Computed values

Task: estimate the PBE result for the neutral point defect V(Pt) in trigonal Al3Pt2 (#164) (calculated in a cell of 30 atoms).
Answer: mean outward NN displacement Δr around the defect -0.019 Å and maximum displacement of a host atom from its unrelaxed position 0.092 Å

Q: What does PBE give for the neutral point defect Al(Ge) in tetragonal AlLaGe (#109) (calculated in a cell of 30 atoms)?
A: The mean outward NN displacement Δr around the defect is 0.007 Å and the maximum displacement of a host atom from its unrelaxed position is 0.027 Å.

Q: What does r2SCAN give for the neutral point defect P(As) in orthorhombic ordered In0.5Ga0.5P0.5As0.5 (#25) (calculated in a cell of 32 atoms)?
A: The mean outward NN displacement Δr around the defect is -0.061 Å and the maximum displacement of a host atom from its unrelaxed position is 0.065 Å.

Q: What does r2SCAN give for the neutral point defect V(Sn) (site 1 of 4) in monoclinic Sn4Si4C5Ge3 (#6) (calculated in a cell of 32 atoms)?
A: The mean outward NN displacement Δr around the defect is 0.254 Å and the maximum displacement of a host atom from its unrelaxed position is 0.325 Å.

Task: estimate the PBE result for a neutral Al vacancy (site 1 of 3) in Pt4CuAl10 (I4/mmm) (30-atom cell).
Answer: mean outward NN displacement Δr around the defect 0.022 Å and maximum displacement of a host atom from its unrelaxed position 0.040 Å

Q: What does r2SCAN+rVV10 give for the neutral point defect V(Te) (next to 3 Ge) in rhombohedral GeSb2Te4 (#160) (calculated in a cell of 28 atoms)?
A: The mean outward NN displacement Δr around the defect is 0.141 Å and the maximum displacement of a host atom from its unrelaxed position is 0.317 Å.

Q: What does PBE give for the neutral point defect V(W) (site 3 of 3) in tetragonal ordered W0.75Mo0.25O3 (#99) (calculated in a cell of 32 atoms)?
A: The mean outward NN displacement Δr around the defect is 0.067 Å and the maximum displacement of a host atom from its unrelaxed position is 0.246 Å.

Task: estimate the PBE result for the neutral point defect Pt(Bi) in half-Heusler BiPtLa (#216) (calculated in a cell of 24 atoms).
Answer: mean outward NN displacement Δr around the defect 0.136 Å and maximum displacement of a host atom from its unrelaxed position 0.136 Å

Q: What does PBEsol give for the neutral point defect V(O) (site 4 of 8) in monoclinic Ti3GeO8 (#6) (calculated in a cell of 24 atoms)?
A: The mean outward NN displacement Δr around the defect is 0.041 Å and the maximum displacement of a host atom from its unrelaxed position is 1.204 Å.

Task: estimate the PBE result for the neutral point defect V(La) in Pu2C3-type La2C3 (calculated in a cell of 40 atoms).
Answer: mean outward NN displacement Δr around the defect 0.209 Å and maximum displacement of a host atom from its unrelaxed position 0.365 Å

Q: What does PBE give for the neutral point defect V(Zn) in rhombohedral ordered ZnGa0.5Al1.5O4 (#166) (calculated in a cell of 28 atoms)?
A: The mean outward NN displacement Δr around the defect is 0.092 Å and the maximum displacement of a host atom from its unrelaxed position is 0.111 Å.

Task: estimate the r2SCAN result for the neutral point defect V(Zr) in tetragonal Ti2ZrN3 (#139) (calculated in a cell of 30 atoms).
Answer: mean outward NN displacement Δr around the defect 0.081 Å and maximum displacement of a host atom from its unrelaxed position 0.143 Å